DFT results

With r2SCAN ΔSCF on HSE06 geometries, we obtain for a Ga atom (bonded to 4 N at 1.95 to 1.96 Å; 3.4 Å from the defect's centre; 4.2 Å into the Al0.25Ga0.75N from the interface at the Ga face (0001) of GaN) (the higher in binding energy of 2 such) at interstitial H (charge +1; 5.3 Å into the Al0.25Ga0.75N from the interface at the Ga face (0001) of GaN) in a stack of pseudomorphic Al0.25Ga0.75N/GaN(0001) (remark: atoms' shifts narrowly missed their lab check; one small model of the interface; the alloy is an ordered stand-in) a core-level Ga 2p binding-energy shift (relative to the same atom without the defect) of 0.30 eV.
Calculations on the reaction O-H* + Ta(NMe2)5 → O-Ta(NMe2)4* + HNMe2 (first ligand exchange) on SiO2 (amorphous, OH coverage 4.1 nm⁻²) (periodic cell with a 1.45 nm² cross section) with r2SCAN+rVV10 (remark: one patch of a glass that a learned potential made) yield a H-N distance at the transition state (a bond that the reaction forms) of 1.36 Å, a Ta-O distance at the transition state (a bond that the reaction forms) of 3.25 Å, a O-H distance at the transition state (a bond that the reaction breaks) of 1.14 Å, a Ta-N distance at the transition state (a bond that the reaction breaks) of 2.19 Å and a lower bound on the transition state's imaginary frequency of 390 cm-1.
With PBEsol on HSE06 geometries, we obtain for the F-F pair (F(O)–F(O)) in monoclinic ZrO2 (charge +1, spin 1/2, on the O site with 3 Zr at a mean 2.09 Å and the O site with 3 Zr at a mean 2.09 Å, about C1 symmetry, nucleus: Zr with 7 O at 2.07 to 2.27 Å, 3.28 Å from the atom with the most spin) (remark: hardly checked against measurements for such a metal; much of the isotropic part may be the PAW potential's error; the isotropic part is numerically unsure by about 3 MHz; the orbital term is left out, and may be large; the isotropic part lacks core polarization) an isotropic ⁹¹Zr hyperfine coupling a of 16.3 MHz.
Calculations on Sn on In's site next to a vacancy of P in zinc-blende InP in F-43m (charge +1, spin 1/2, about Cs symmetry, nucleus: P with 4 In at 2.55 to 2.58 Å, 2.55 Å from the atom with the most spin, mean of 2 alike) with HSE06 (remark: this charge is never the stable one) yield a net spin on the atom (in its Voronoi cell) of 0.052 electrons, a net s spin on the atom (in its PAW sphere) of 0.005 electrons, a net p spin on the atom (in its PAW sphere) of 0.024 electrons and a net d spin on the atom (in its PAW sphere) of 0.001 electrons.
With RPBE//rev-vdW-DF2, we obtain for the surface reaction SiH2Cl2(ads) → SiHCl2(ads) + H(ads) on Co/Si-terminated CoSi(100) initially covered with PF3 at 4.3 per nm² (simulation cell of 1.17 nm² in the surface plane) (remark: the reactant is unbound in this method, so this means little) an activation barrier from the adsorbed reactant of 0.30 eV.
With PBEsol, we obtain for a 6-atom Ir cluster on Si(111), with one CH3 on each top Si atom (lowest form found, unreacted with the surface) (remark: the same calculation in r2SCAN+rVV10 missed its lab check; may include a change of the surface itself; an atom lies within the surface; a much lower form counts as reacted only by a slightly stretched bond; includes the cost of raising sunken adatoms to the surface; a larger cell may hold a lower, longer shape; rests on an intact structure that is metastable against reacting with the surface; a cluster changed between flat and heaped in this method; the flat form isn't level) an energy to detach one atom as an isolated adatom of -0.70 eV.
With one-shot HSE06 on r2SCAN+rVV10 orbitals and geometries, we obtain for an unsupported 4-cation-layer slab model of the rutile (P42/mnm) SnO2 (110) surface (2×1 supercell of 43 Å², on each face 1 O sites each replaced by 2 F) (remark: this method missed its lab check; the k-mesh can miss a band edge) an ionisation energy (from the bulk band edge, mean of both faces) of 9.99 eV.
Calculations on the H-H pair (H(i)–H(i)) in tetragonal ZrSiO4 in I41/amd (charge +1, spin 1/2, about C1 symmetry, nucleus: O with 1 H at 0.99 Å, 1 Si at 1.69 Å and 2 Zr at 2.30 to 2.59 Å, 2.3 Å from the atom with the most spin) with HSE06 (remark: this charge is never the stable one) yield a net p spin on the atom (in its PAW sphere) of -0.001 electrons.